Li2Ba2PBi in P-6m2 by PBEsol => elastic constant C13 21.53 GPa, elastic constant C33 50.57 GPa, elastic constant C44 28.22 GPa, Poisson's ratio (Hill average) 0.212, longitudinal speed of sound in a polycrystal 3.647 km/s, transverse speed of sound in a polycrystal 2.205 km/s